Computed values

crystal; symmetry; system; functional; remark; result
hexagonal Tm3Pd2Hg3; P-62m; (11-21) surface plane; RPBE; -; "adsorption energy of O by RPBE -2.02 eV; adsorption energy of OH by RPBE -1.66 eV; adsorption energy of O less that of OH by RPBE -0.36 eV"
CaSnBr4; C2/m; -; rev-vdW-DF2; -; net magnetic moment 0.00 μB per atom
BaZnBe2O4; P-62c; -; hybrid DFT (HSE06); -; calculated band gap 4.37 eV
sinoite (disilicon dinitride oxide); -; -; evGW0; -; calculated band gap 7.97 eV
rhombohedral PbTiS2; R-3m; (01-12) surface plane; DFT (r2SCAN); -; surface energy 0.41 J/m²
NaAg3O2; Ibam; -; DFT (r2SCAN); -; calculated band gap 0.94 eV
hexagonal Hf36ZrSi17C18; P-6m2; -; DFT (r2SCAN); -; "shear modulus 108 GPa; Young's modulus 266 GPa"
hexagonal Sc5MgGa3; P63/mcm; (10-10) surface plane; RPBE; on the Sc2Ga side of (10−10), next to Sc; "barrier to splitting adsorbed H2O in RPBE 0.22 eV; transition-state energy for splitting H2O in RPBE -0.444 eV; energy of H2O's fragments side by side in RPBE -2.42 eV"
cubic Na3Pt4Ge4; I-43m; -; DFT (r2SCAN); -; volume 20.2 Å³ per atom
ScMo2O6; P42/mnm; -; DFT (r2SCAN); -; "largest atomic moment 0.85 μB; magnetisation 0.34 T; size of the spin polarisation at Fermi level 100 %; lead of parallel spins over the best other order 34 meV per magnetic atom"
Mg2SnSiAs4; I-4; -; r2SCAN+rVV10; -; "elongation of the equilibrium shape 1; flatness of the equilibrium shape 1.06; share of the equilibrium shape on its main form of face 35 %; mean surface energy of the equilibrium shape 0.841 J/m²; formation energy of a 5 nm particle -0.234 eV per atom; sphericity of the equilibrium shape 0.94"
Ba2Nb5O9; P4/mmm; -; RPA on RPBE's orbitals, for r2SCAN's lowest face; -; surface energy by the RPA 1.26 J/m²
monoclinic Bi2OsO6; C2/c; -; DFT (r2SCAN); -; formation energy -1.24 eV per atom
monoclinic HgSnSbAs; Cc; -; r2SCAN+rVV10; -; "density 6.89 g/cm³; energy above competing phases 57 meV/atom; cohesive energy 2.51 eV/atom; states at Fermi level 0.01 per eV per atom"
CuAlSnS4; P4122; -; hybrid DFT (HSE06); -; calculated band gap 1.76 eV
Nb2NiSe4; P-3m1; -; r2SCAN+rVV10; -; "exfoliation energy 26.0 meV/Å²; exfoliation energy without the dispersion term 5.61 meV/Å²"